Formula; Symmetry; Method; Result
Fr2MgTe2; Ibam; r²SCAN+rVV10; "b-axis hole effective mass 1.1 m_e; effective mass of holes in the c direction 1.2 m_e; hole effective mass along a 2.2 m_e"
LiMg(NH3)2(BH4)3; P63/m; r²SCAN; "m* of holes parallel to the (001) plane 4.5 m_e; effective mass of holes in the c direction 5.1 m_e"